Simulation summary

Compound	Symmetry	Case	Functional	Remark	Result
S at the Ru(0001)/β-Si3N4(0001) coincidence interface	-	1.58 nm² of interface per solute atom, surface cell ratio 25:3, relative rotation 30°, residual Si3N4 strain 2.6% / 2.6%	DFT (PBEsol)	the same calculation in r2SCAN missed its lab check; an idealized interface, with no sites tried inside the Si3N4	Rice-Wang change in work of separation per solute atom, solute on the Ru fracture surface (negative if embrittling) -1.96 eV
gas-phase reaction Sn(tBu)Cl3 → SnCl3 + tBu	-	-	ωB97M(2)//PBE0-D3(BJ)	-	BDE_298 269.4 kJ/mol
bare amorphous InGaZnO4	-	N atom (bonded to 2 C and Si) of intact adsorbed SiH(NMe2)3, coverage 0.86 per nm²	r2SCAN ΔSCF on r2SCAN+rVV10 geometries	not checked against measurements; one small patch, and a learned potential made the glass; at best metastable, as a reacted form is lower; a bond of the surface opens	N 1s binding energy shift with respect to N bound to 2 C and one Si in gaseous tris(dimethylamino)silane 0.40 eV; initial-state component of the N 1s chemical shift with respect to N with one Si and 2 C neighbours in tris(dimethylamino)silane vapour 1.42 eV; final-state (screening) part of the N 1s shift (relative to N bonded to 2 C and Si in gaseous SiH(NMe2)3) -1.02 eV
HfO2 in the tetragonal P42/nmc phase	-	lattice-matched to the polar phase's (001) plane under -1% biaxial strain, in its own preferred orientation by energy	r2SCAN+rVV10	-	theoretical density 10.723 g/cm^3; effective polar-mode frequency 170 cm^-1
H⁺ bound to O at the 180° (100) domain wall in orthorhombic Pca2_1 Hf0.5Zr0.5O2	-	with the tetragonal pattern reversed and the polar layers in register, cations ordered in planes that alternate along c, charge +1, defect at (0.25, 0.75, 0.25) of the non-polar parent's cell, 3-fold O site, one defect per 51 Å² of wall, wall moving with oxygen crossing the cation plane	r2SCAN on r2SCAN+rVV10 geometries	not checked against measurements	domain-wall motion barrier without the defect, for the same wall area 0.105 eV
one adsorbed Ru atom on an Cu(111) substrate	-	non-reacted adsorption configuration	DFT (PBEsol)	the same calculation in r2SCAN+rVV10 missed its lab check	binding energy relative to the free atom (positive = bound) 3.87 eV
Mo(NH)Br4 adsorbed on Mo/N-terminated β-Mo2N(001)	-	-	rev-vdW-DF2	-	shortest molybdenum-molybdenum bond from adsorbate to surface 2.88 angstrom; nearest surface Mo distance from adsorbate Br 2.57 angstrom; nearest surface Mo distance from adsorbate N 2.00 angstrom; longest intra-adsorbate Mo-Br bond length 2.73 angstrom; intramolecular Mo–N bond length of the adsorbed species 1.87 angstrom; intramolecular N–H bond length of the adsorbed species 1.03 angstrom
aqueous reaction of water with the GeO2 model cluster Ge(OGeH3)(OH)2-OGeH3 that breaks the Ge–O bond	-	microsolvated by 3 additional waters, in pure water, associative channel, not the lowest located	ωB97M-V/SMD//B3LYP-D4	this method missed its lab check	Gibbs energy of activation at 25 °C taken as the largest increase from the reactants or any preceding minimum 68.1 kJ/mol
gas-phase dissociation BH2(OSiMe3) → BH(OSiMe3) + H	-	-	CCSD(T)//ωB97X-D3(BJ)	not checked against measurements	BDE(0 K) 4.35 eV
β-Si3N4 (0001) with surface densities of 6.0 nm⁻² for NH2 and 6.0 nm⁻² for NH	-	surface N atom (bonded to 2 H and Si, and to Hf of the adsorbate; donating an H bond to N; 0.1 Å above the adsorbate-free surface's top heavy atom) beside intact adsorbed Hf(OiPr)4, adsorption density 0.67 nm⁻²	r2SCAN+rVV10	-	d(N–H) 1.02 angstrom; d(N–Si) 1.77 angstrom; surface–adsorbate N–Hf bond length 2.40 angstrom; H···N distance of the donated hydrogen bond 2.15 angstrom
amorphous TiO2 with 4.1 OH per nm²	-	reaction O-H* + butanal → O-(butanal·H)*, 1.46 nm² cell, gas at 10 Pa	transition-state theory on ωB97M-V//r2SCAN+rVV10	r2SCAN+rVV10 missed its lab check on sticking probabilities; one patch of a glass that a learned potential made	activation energy of the reaction from the adsorbed state, from the local Arrhenius slope at 250 °C 0.73 eV; log10(k/s⁻¹) from the adsorbed state at 250 °C 4.9; log10 of the rate constant of the reverse reaction in s⁻¹ at 250 °C 8.8; base-10 logarithm of the per-site forward rate in s⁻¹ at 250 °C, assuming no reverse reaction 2.3
an O vacancy near the interface of amorphous Al2O3 on amorphous In3GaZn2O8	-	5.2 Å into the amorphous In3GaZn2O8 from interface 2, at a site bonded to 2 In + 2 Zn	r2SCAN meta-GGA	one site in one model; a lower structure may be missing; the same calculation in HSE06 missed its lab check	effective correlation energy U_eff at charge state +1 -0.99 eV
monoclinic ZrO2	-	carbon-nitrogen pair (C_O–N_O), lowest-energy configuration for each charge state	r2SCAN meta-GGA	not checked against measurements	P_min (q = +3, E_F at VBM), lowest principal value of the elastic dipole tensor P_ij (P > 0 for expansion) 0.2 eV; P_2 (principal elastic dipole components ordered P_1 ≤ P_2 ≤ P_3, positive = expansive), q = +3, E_F = E_VBM 5.8 eV; maximum principal elastic dipole, charge +3, E_F − E_VBM = 0 (positive for expansion) 11.9 eV
H atom transfer from adsorbed AlH(CH3) to the Al-terminated θ-CuAl2(001) surface, leaving Al(CH3)*	-	-	rev-vdW-DF2	this method puts whole depositions too far uphill	ΔE of reaction with adsorbates at infinite separation 0.34 eV
the gas-phase reaction Hf(MeCp)2(CH3)2 + SiH3NHSiH3 → Hf(N(SiH3)2)(MeCp)(CH3)2 + MeCpH	-	second reactant: a molecular model of an imide bridge; surface modeled: silicon nitride; MeCpH: 1-methylcyclopentadiene	ωB97X-D3(BJ)	-	length of the reacting H–N bond in the second reactant 1.01 angstrom; Mayer bond index for the H-N bond that reacts in the second reactant 0.91
vulcanite CuTe	-	relaxed using the r2SCAN functional, a the shortest axis and c the longest	HSE06 hybrid DFT	without dispersion, so weakly bound layers or chains may lie too far apart; the lattice has imaginary phonons at 295 K in one or more functionals	areal ballistic conductance for transport normal to the (111) plane 0.604 ×10¹⁵ S/m²
Os	No. 194	unsupported nanowire of diameter 1.5 nm with its axis along [0001], made, 54-atom repeat unit, axial transport at 300 K	RPBE on rescaled r2SCAN geometries	not checked against measurements; functionals differ widely on its moments; the k-mesh may miscount a channel	ballistic conductance 20.1 G₀; ballistic electrical conductance divided by cross-section area 0.870 ×10¹⁵ S/m²; ballistic conductance per unit area normalised by its bulk value 0.615; (σ/τ)/(σ/τ)_bulk at equal constant τ 0.250; ratio of majority-spin to total ballistic conductance 44 %
quartz (SiO2)	No. 154	germanium-magnesium pair (Ge_Si–Mg_Si), charge -2, atom: Ge with 4 O at 1.68 to 1.78 Å, part of the defect	HSE06 ΔSCF on r2SCAN geometries	such values missed their lab check	Ge 2p core-level binding energy shift relative to substitutional Ge on the Si site in charge state 0 -2.52 eV
Σ29 (423)[11-2] symmetric tilt grain boundary in diamond-cubic C	-	-	DFT (PBEsol)	from thin grains and few k-points, so it can be tenths of an eV off	highest occupied eigenvalue relative to the bulk VBM -0.19 eV; lowest unoccupied level minus the bulk CBM 0.04 eV
bare TiN(100)	-	C atom (bonded to O and Mo, and to Ti of the surface) of intact adsorbed Mo(CO)6, coverage 0.86 per nm²	r2SCAN ΔSCF on r2SCAN+rVV10 geometries	its lab check passed, but had no case like this	Fermi-referenced C 1s XPS binding energy calibrated to a single measured peak 284.58 eV
AlN	-	silicon-for-nitrogen substitution, spin magnetic moments of 2 and 3 μB in charge states +3 and +2, respectively	HSE06 hybrid DFT	one charge is never the lowest (negative U); the spin is unsure; a lower electronic state was found; one vibration describes it poorly; such values missed their lab check	Huang–Rhys factor for lattice relaxation after the charge-state change +2 → +3, evaluated in charge state +3 27; effective phonon energy at charge +3, +3/+2 configuration coordinate 53 meV; Huang–Rhys factor for lattice relaxation after the charge-state change +3 → +2, evaluated in charge state +2 40; effective phonon energy at charge +2, +3/+2 configuration coordinate 54 meV; free-to-bound emission linewidth at 0 K (electron capture in charge state +3) 0.43 eV
second transition state in the aqueous cleavage of the Ge-O bond of Ge(OH)3-OSiH3 (a cluster model of SiGe's oxide) by H2O2 (keeping its O-O bond)	-	3 further explicit waters, etchant at 1 mol/L, associative path; at this point: Ge-O breaks and H transfer	ωB97M-V/SMD//B3LYP-D4	-	Ge–O(leaving group) Wiberg bond index 0.35; IAO charge on the central Ge atom 1.71 e; partial charge on the leaving oxygen from intrinsic atomic orbital analysis -0.88 e
Ge(100) (2×1) surface with two H per dimer, one on each dimer atom	-	reaction Ge-H* + MoO2Cl2 → Ge-MoO2Cl* + HCl (ligand exchange on a hydrogen-ended surface), 1.28 nm² slab cell	r2SCAN+rVV10	not checked against measurements	transition-state energy relative to the adsorbed state 1.11 eV; transition-state energy relative to the separated reactants 0.64 eV; reverse reaction barrier relative to the adsorbed product state 0.45 eV; max(E_j − E_i) over all states i and later states j of the reaction path, including the desorbed state 1.11 eV
conversion of [Si(C6H5O2)(OH)3] to [Si(C6H5O2)2(OH)2] in water with uptake of C6H6O2 and release of H2O	-	ligand, in any protonation state: catecholate	ωB97M-V/C-PCM//B3LYP-D4 with no outer waters	not checked against measurements, and ωB97M-V/SMD's mean absolute error on binding constants is 8.1 log units	logarithmic equilibrium constant log K at 25 °C -2.6